{"compound": "Zr₂S₃Se", "space_group": "P3m1, no. 156", "method": "LDA", "mean electron effective mass [m_e]": 0.52}
{"compound": "rocksalt LiBr", "method": "LDA", "calculated smallest direct gap [eV]": 4.868, "expt.": "band gap = 7.6 eV (NaCl structure)"}
{"compound": "CoPdCu", "space_group": "P-3m1", "method": "EAM (force field)", "volume [Å³/atom]": 12.8}
{"compound": "NaBaZrBiO₆", "space_group": "P4₂/mmc, no. 131", "method": "HSE06@PBE", "calculated band gap [eV]": 2.75}
{"compound": "CaS3", "space_group": "Pmm2", "method": "r²SCAN", "remark": "doubtful: it includes the strain energy of another functional's geometry", "formation energy [eV/atom]": -0.95}
{"compound": "Ga₂AlAs₃", "space_group": "Imm2, no. 44", "system": "(001) biaxial strain, ε = -2%", "method": "LDA", "remark": "without LO-TO splitting", "highest zone-center phonon frequency [cm-1]": 377}
{"compound": "InGaAl2Sb4", "space_group": "Pmm2", "system": "at 4 GPa", "method": "GGA-PBEsol", "longest distance from Sb to its first shell of neighbours [Å]": 2.748, "change in volume [%]": -6.551}
{"compound": "Sr₃HfTi₂O₉", "space_group": "P4/mmm, no. 123", "system": "(110) biaxial strain, ε = -0.8%", "method": "MACE-MPA-0+D3(BJ) (machine-learned potential)", "volume [Å³/atom]": 12.6}
{"compound": "KBr", "space_group": "Pm-3m", "method": "GGA-PBE", "formation energy [eV/atom]": -1.77, "expt.": "KBr (NaCl type, Fm-3m): formation enthalpy = -94.12 kcal/mol, or -2.041 eV/atom (298 K)"}
{"compound": "SiIn", "space_group": "I4̄m2, no. 119", "method": "rSCAN", "density of states within about 0.2 eV of the Fermi level [states/eV per atom]": 0.453, "mean Fermi velocity [10⁵ m/s]": 10.49}
{"compound": "InAl₇N₈", "space_group": "P4/mmm, no. 123", "system": "(001) biaxial strain, ε = +3%", "method": "GGA-PBEsol", "lattice constant a [Å]": 3.030, "lattice constant c [Å]": 16.20, "density [g/cm³]": 4.642, "mean distance to the nearest neighbour [Å]": 1.973, "shortest distance from In to its first shell of neighbours [Å]": 2.142, "longest distance from In to its first shell of neighbours [Å]": 2.266}
{"compound": "Li2PTaO6", "space_group": "R3", "method": "MACE-MPA-0+D3(BJ) (machine-learned potential)", "volume [Å³/atom]": 9.5}
{"compound": "ScGa₂AlN₄", "space_group": "P3m1, no. 156", "method": "GGA-PBE", "hole mass (harmonic mean over directions) [m_e]": 0.574}
{"compound": "Ba₂SrSn₃O₉", "space_group": "P3̄m1, no. 164", "system": "constrained to the Ba₂SrTi₃O₉ lattice", "method": "WC", "mean electron effective mass [m_e]": 0.19}
{"compound": "Sb₂CoFeO₆", "space_group": "R3, no. 146", "method": "GGA-PBEsol", "remark": "doubtful", "formation energy [eV/atom]": -1.20}
{"compound": "Ti3Mn3Sn2", "space_group": "P-6m2", "method": "AM05", "formation energy [eV/atom]": -0.09}
{"compound": "ZnHgSeTe", "space_group": "P3m1, no. 156", "method": "PET-OMat-S (machine-learned potential)", "volume [Å³/atom]": 30.1}
{"compound": "La₅N₄Sb", "space_group": "C2/m, no. 12", "method": "GGA-PBEsol", "calculated band gap [eV]": 0.00}
{"compound": "Gd₃La₅Ir₂Pb₂", "space_group": "F4̄3m, no. 216", "method": "PBE+U", "calculated gap between filled and empty bands at the mesh's k-points, which can be wider than the band gap (0 if under 0.1 eV) [eV]": 0.00}
{"compound": "Sn3C2Ge", "space_group": "P3m1", "method": "PET-MAD-S 1.6 (machine-learned potential)", "shear modulus (Hill average) [GPa]": 45.77, "Young's modulus (Hill average) [GPa]": 117.2, "elastic constant C11 [GPa]": 148.7, "elastic constant C12 [GPa]": 50.81, "elastic constant C13 [GPa]": 52.70, "elastic constant C33 [GPa]": 195.0}
{"compound": "NbTeF2", "space_group": "P4/mmm", "method": "GGA-PBE", "volume [Å³/atom]": 23.1}
{"compound": "LaB₆", "space_group": "Pm3̄m, no. 221", "system": "+1.5% uniaxial deformation along [001], cell otherwise fixed", "method": "PET-OMat-S (machine-learned potential)", "energy relative to the unstrained cell [meV/atom]": 3.094, "uniaxial stress, positive in tension [GPa]": 6.485}
{"compound": "YAlSe₃", "space_group": "Pm3̄m, no. 221", "system": "under 2.5 GPa", "method": "GGA-PBEsol", "density of states within about 0.2 eV of the Fermi level [states/eV per atom]": 0.206}
{"compound": "BaPbHf₂O₆", "space_group": "Amm2, no. 38", "method": "vdW-DF-cx", "lowest optical phonon at the zone centre (negative if imaginary) [cm⁻¹]": -27.07}